Calculations on SnPb$_{5}$S$_{5}$Se [P3m1] (+3.6% biaxial strain in the (0001) plane, other dimensions held) with GGA-PBEsol yield a lowest zone-center optical phonon frequency (negative if imaginary) of -54.25 cm^-1.
Calculations on Cu$_{6}$TiIr [P4/mmm] with PET-MAD-S 1.6 (machine-learned potential) yield an elastic stiffness coefficient c$_{44}$ of 90.11 GPa, a VRH Poisson's ratio of 0.346, a longitudinal acoustic velocity (polycrystalline average) of 4.739 km/s, a polycrystalline shear wave velocity of 2.300 km/s and a θ$_{D}$^el of 331.6 K.
Calculations on TiTaCu2 [Fm-3m] with GGA-PBEsol yield a density ρ of 10.38 g/cm³, an avg. NN distance r$_{NN}$ of 2.644 Å, a cell parameter a of 6.107 Å and an average nearest-neighbor distance at the 8-coordinate Cu site of 2.644 Å.
With HSE06 hybrid DFT, we obtain for PbZnCu$_{2}$Se$_{4}$ [I-4] (at 4 GPa) a volume per atom of 23 Å³/atom.
With GGA-PBEsol, we obtain for SrCdSn2O6 [R3] (remark: doubtful) a reciprocal of the direction-averaged inverse hole effective mass of 2.167 m_0.
Calculations on ScCsTe$_{2}$ [C2/c] with DFT-LDA yield an electron band mass of 1.61 m_0.
With vdW-DF2, we obtain for calcium trisulfide (CaS$_{3}$) [Aea2] (-2.25% biaxial strain in the (001) plane) a volume per atom of 23 Å³/atom.
Calculations on Al$_{3}$InAs$_{2}$Sb$_{2}$ [R3m] with optB88-vdW yield a volume per atom of 28 Å³/atom.
Calculations on TiSeTe [P-3m1] with r2SCAN+rVV10 yield a DOS within ~0.2 eV of E$_{F}$ of 0.402 states/eV per atom.
With HSE06 hybrid DFT, we obtain for Cr2MoIr6Zn3 [Cmmm] an enthalpy of formation of -0.1 eV atom⁻¹.
With GW (G0W0 from HSE06), we obtain for MgLiKSe$_{2}$ [I-4m2] a calculated smallest valence-to-conduction band gap at the same k-point of 4.573 eV.
Calculations on LaZrCo2Ga2 [P-3m1] with r2SCAN meta-GGA yield an enthalpy of formation of -0.4 eV atom⁻¹.